Simulation summary

clean (100)-oriented tungsten surface, one impact of a neutral 25 eV He atom, incident along the normal, on a line that passes 1.19 Å from W at the top and 1.11 Å from W 1.5 Å below the top, slab at 0 K, at the moment of the greatest force on the projectile / r2SCAN (remark: not checked against measurements; one trajectory, not a mean) / system potential energy measured from that of the unperturbed target and the free projectile 20.14 eV
fluorinated (-111) facet of m-HfO2 carrying 18.3 F per nm², one impact of a neutral 15 eV Ar atom, incident along the normal, on a line that passes 1.14 Å from F 1.0 Å above the top and 1.30 Å from Hf 0.5 Å below the top, slab at 0 K, at the moment of the greatest force on the projectile / RPBE on r²SCAN geometries (remark: not checked against measurements; one trajectory, not a mean) / system potential energy measured from that of the unperturbed target and the free projectile 4.40 eV
(0001)-oriented graphite, one impact of a neutral 36 eV Ar atom, incident along the normal, on a line that passes 0.08 Å from C at the top and 1.36 Å from C at the top, slab at 0 K, at the moment of the greatest force on the projectile / PBEsol on r²SCAN geometries (remark: not checked against measurements; one trajectory, not a mean) / system potential energy measured from that of the unperturbed target and the free projectile 17.21 eV
clean Si(100)-p(2×2) asymmetric-dimer surface after addition of 13.5 F/nm², one impact of a neutral 25 eV Ar atom, incident along the normal, aimed at a point 0.1 Å from the highest Si atom, on a line that passes 1.30 Å from F 0.8 Å above the top and 1.50 Å from F 0.6 Å above the top, slab at 0 K, at the moment of the greatest force on the projectile / r2SCAN (remark: not checked against measurements; one trajectory, not a mean) / system potential energy measured from that of the unperturbed target and the free projectile 12.99 eV
clean (111)-oriented platinum surface, one impact of a neutral 6.8 eV Xe atom, θi = 45° from the normal, impact parameters b1 = 0.97 Å and b2 = 1.34 Å (both top-layer Pt), Ts = 0 K, at F_max on the projectile / r²SCAN+rVV10 on r²SCAN geometries (remark: not checked against measurements; one trajectory, not a mean) / system potential energy measured from that of the unperturbed target and the free projectile 2.52 eV
rearranged form of amorphous SiO2 with F, one impact of a neutral 25 eV H atom, incident along the normal, aimed at a point 0.1 Å from the highest Si atom, on a line that passes 0.89 Å from F 0.8 Å above the top and 0.10 Å from Si 0.4 Å below the top, slab at 0 K, at the moment of the greatest force on the projectile / r2SCAN (remark: not checked against measurements; one trajectory, not a mean; a learned potential made the glass) / system potential energy measured from that of the unperturbed target and the free projectile 18.68 eV